Simulation summary

compound & space group & method & remark & result \\
\hline
ScHf$_{6}$N$_{8}$ & Fm$\bar{3}$m & DFT (r2SCAN) & - & highest phonon frequency 632 cm-1; mean phonon frequency 350 cm-1; Debye temperature of the mean phonon frequency 672 K; widest phonon gap 101 cm-1; zero point energy 65.2 meV/atom; isochoric specific heat at 298 K 0.234 J/(g K) \\
ZnBeSe$_{2}$ & Cm & DFT (r2SCAN) & - & highest phonon frequency 535 cm-1; highest longitudinal phonon frequency at gamma 532 cm-1; mean phonon frequency 233 cm-1; Debye temperature of the mean phonon frequency 448 K; widest phonon gap 152 cm-1; zero point energy 43.4 meV/atom \\
Sn2O3 & C2/m & r2SCAN+rVV10 & - & highest phonon frequency 707 cm-1; highest longitudinal phonon frequency at gamma 705 cm-1 \\
Ba$_{2}$Hf$_{7}$O$_{16}$ & R$\bar{3}$ & DFT (r2SCAN) & - & highest phonon frequency 773 cm-1; mean phonon frequency 336 cm-1; Debye temperature of the mean phonon frequency 645 K; widest phonon gap 34 cm-1; zero point energy 62.6 meV/atom; isochoric specific heat at 298 K 0.274 J/(g K) \\
Zr$_{5}$Sb$_{3}$As & P6$_{3}$/mcm & DFT (r2SCAN) & - & highest phonon frequency 266 cm-1; mean phonon frequency 148 cm-1; Debye temperature of the mean phonon frequency 285 K; widest phonon gap 0 cm-1; zero point energy 27.6 meV/atom; isochoric specific heat at 298 K 0.239 J/(g K) \\
Sc$_{3}$AsTe$_{3}$ & P6$_{3}$/m & r2SCAN+rVV10 & may be too low, without LO-TO splitting & highest phonon frequency 284 cm-1 \\
BiAlTe$_{3}$ & P2$_{1}$/m & r2SCAN+rVV10 & - & highest phonon frequency 395 cm-1 \\
K2Pt(CN)4 & Pccn & DFT (r2SCAN) & - & highest phonon frequency 2221 cm-1; mean phonon frequency 484 cm-1; Debye temperature of the mean phonon frequency 928 K; widest phonon gap 1634 cm-1; zero point energy 89.9 meV/atom; isochoric specific heat at 298 K 0.547 J/(g K) \\
B2 ScMg & Pm-3m & DFT (r2SCAN) & - & highest phonon frequency 268 cm-1; mean phonon frequency 182 cm-1; Debye temperature of the mean phonon frequency 349 K; widest phonon gap 24 cm-1; zero point energy 33.9 meV/atom; isochoric specific heat at 298 K 0.671 J/(g K) \\
La$_{3}$ONSe$_{2}$ & C2/m & DFT (r2SCAN) & - & highest phonon frequency 582 cm-1; highest longitudinal phonon frequency at gamma 582 cm-1; mean phonon frequency 195 cm-1; Debye temperature of the mean phonon frequency 373 K; widest phonon gap 33 cm-1; zero point energy 36.2 meV/atom \\
pyrite-type RuS2 & Pa-3 & DFT (r2SCAN) & - & highest phonon frequency 441 cm-1; mean phonon frequency 306 cm-1; Debye temperature of the mean phonon frequency 587 K; widest phonon gap 14 cm-1; zero point energy 56.9 meV/atom; isochoric specific heat at 298 K 0.375 J/(g K) \\
I4 K2 Rb1 Tl1 & P2/m & r2SCAN+rVV10 & - & highest phonon frequency 138 cm-1; highest longitudinal phonon frequency at gamma 138 cm-1; mean phonon frequency 68 cm-1; Debye temperature of the mean phonon frequency 130 K; widest phonon gap 7 cm-1; zero point energy 12.6 meV/atom \\
TlPd$_{3}$O$_{4}$ & Fm$\bar{3}$m & DFT (r2SCAN) & - & highest phonon frequency 626 cm-1; highest longitudinal phonon frequency at gamma 626 cm-1; mean phonon frequency 337 cm-1; Debye temperature of the mean phonon frequency 646 K; widest phonon gap 72 cm-1; zero point energy 62.6 meV/atom \\
Hf$_{7}$ZrO$_{16}$ & I$\bar{4}$m2 & DFT (r2SCAN) & - & highest phonon frequency 731 cm-1; mean phonon frequency 359 cm-1; Debye temperature of the mean phonon frequency 689 K; widest phonon gap 0 cm-1; zero point energy 66.8 meV/atom; isochoric specific heat at 298 K 0.284 J/(g K) \\
Ag1 As2 Cs4 Cu1 & C2/m & r2SCAN+rVV10 & - & highest phonon frequency 273 cm-1; highest longitudinal phonon frequency at gamma 273 cm-1; mean phonon frequency 86 cm-1; Debye temperature of the mean phonon frequency 165 K; widest phonon gap 43 cm-1; zero point energy 16.0 meV/atom \\
Cr(SeO3)F & P-1 & r2SCAN+U & - & highest phonon frequency 959 cm-1; highest longitudinal phonon frequency at gamma 955 cm-1; mean phonon frequency 373 cm-1; Debye temperature of the mean phonon frequency 716 K; widest phonon gap 45 cm-1; zero point energy 69.4 meV/atom \\
PtSc$_{6}$O$_{12}$ & R$\bar{3}$ & DFT (r2SCAN) & may be too low, without LO-TO splitting & highest phonon frequency 704 cm-1 \\
Li2HgGeSe4 & I-42m & r2SCAN+rVV10 & - & highest phonon frequency 388 cm-1; highest longitudinal phonon frequency at gamma 388 cm-1; mean phonon frequency 188 cm-1; Debye temperature of the mean phonon frequency 362 K; widest phonon gap 57 cm-1; zero point energy 35.1 meV/atom \\
Sr$_{4}$SnSe$_{5}$ & I4 & r2SCAN+rVV10 & - & highest phonon frequency 201 cm-1; highest longitudinal phonon frequency at gamma 201 cm-1; mean phonon frequency 114 cm-1; Debye temperature of the mean phonon frequency 218 K; widest phonon gap 0 cm-1; zero point energy 21.2 meV/atom \\
Ag$_{3}$Zn$_{4}$F$_{12}$ & Im$\bar{3}$ & DFT (r2SCAN) & may be too low, without LO-TO splitting & highest phonon frequency 500 cm-1 \\
LiMnO$_{4}$·3H$_{2}$O & P6$_{3}$mc & r2SCAN+rVV10 & - & highest phonon frequency 3679 cm-1; highest longitudinal phonon frequency at gamma 3679 cm-1; mean phonon frequency 913 cm-1; Debye temperature of the mean phonon frequency 1752 K; widest phonon gap 1893 cm-1; zero point energy 169.8 meV/atom \\
SrCaW2O8 & I-4m2 & DFT (r2SCAN) & - & highest phonon frequency 985 cm-1; mean phonon frequency 353 cm-1; Debye temperature of the mean phonon frequency 677 K; widest phonon gap 428 cm-1; zero point energy 65.6 meV/atom; isochoric specific heat at 298 K 0.368 J/(g K) \\
CaZn$_{2}$P$_{2}$ & P$\bar{3}$m1 & DFT (r2SCAN) & - & highest phonon frequency 342 cm-1; highest longitudinal phonon frequency at gamma 342 cm-1; mean phonon frequency 198 cm-1; Debye temperature of the mean phonon frequency 379 K; widest phonon gap 0 cm-1; zero point energy 36.7 meV/atom \\
MgCd$_{4}$O$_{5}$ & I$\bar{4}$ & DFT (r2SCAN) & - & highest phonon frequency 556 cm-1; highest longitudinal phonon frequency at gamma 554 cm-1; mean phonon frequency 285 cm-1; Debye temperature of the mean phonon frequency 547 K; widest phonon gap 85 cm-1; zero point energy 53.1 meV/atom \\